{"formula": "monoclinic Zr2Ta2C3", "sg": "C2/m", "xc": "r2SCAN", "total magnetic moment per atom [Bohr magnetons per atom]": 0.00}
{"formula": "Ba6Pt2Zn", "sg": "P-31m", "xc": "r2SCAN", "total magnetic moment per atom [Bohr magnetons per atom]": 0.00}